Q: What does TASK on r2SCAN geometries give for GaP (F-43m) with Si on 3.12% of the P sites (7.7×10²⁰ cm⁻³) (periodic array of neutral dopants, at the undoped r2SCAN lattice, no spin-orbit coupling) (remark: the same calculation in HSE06 missed its lab check)?
A: The theoretical change in the band gap on doping (between the host-like band edges) is -0.138 eV.

Task: estimate the TASK on r2SCAN geometries result for Ge-doped InAlP₂ (P-4m2, 1.4×10²¹ cm⁻³, 12.5% of In sites substituted) (ordered alloy, periodic dopants in charge state q = 0, undoped lattice parameters from r2SCAN, w/o SOC) (remark: not checked against measurements; the band edge that is followed isn't the host's outermost in this method).
Answer: theoretical change in the band gap on doping (between the host-like band edges) -0.066 eV